First-principles data

amorphous In-Zn mixed oxide with a molar In-to-Zn ratio of 2:1, 24 Zn atoms, defect-free, quenched sample 4 / r²SCAN (remark: not checked against measurements; a learned potential made the glass) / standard deviation of the initial-state Zn 1s core-level shift across atoms: 0.23 eV / lowest initial-state Zn 1s core-level shift (CLS) with respect to the mean binding energy: -0.50 eV / initial-state E$_{B}$,max − ⟨E$_{B}$⟩ for the Zn 1s level of these atoms: 0.34 eV
amorphous In-Zn mixed oxide with a molar In-to-Zn ratio of 1:2, 48 Zn atoms, defect-free, quenched sample 6 / r²SCAN (remark: not checked against measurements; a learned potential made the glass) / standard deviation of the initial-state Zn 1s core-level shift across atoms: 0.17 eV / lowest initial-state Zn 1s core-level shift (CLS) with respect to the mean binding energy: -0.27 eV / initial-state E$_{B}$,max − ⟨E$_{B}$⟩ for the Zn 1s level of these atoms: 0.37 eV
amorphous 1:1:4 indium-gallium-zinc oxide, 48 Zn atoms, defect-free, quenched sample 6 / r²SCAN (remark: not checked against measurements; a learned potential made the glass) / standard deviation of the initial-state Zn 1s core-level shift across atoms: 0.25 eV / lowest initial-state Zn 1s core-level shift (CLS) with respect to the mean binding energy: -0.57 eV / initial-state E$_{B}$,max − ⟨E$_{B}$⟩ for the Zn 1s level of these atoms: 0.43 eV